compound; space group; case; method; H-S bond distance at the defect site [angstrom]; net μ_spin [μB]
C; Fd-3m; S on C's site next to interstitial H, charge 0, Cs symmetry; r2SCAN meta-GGA; 1.276; 1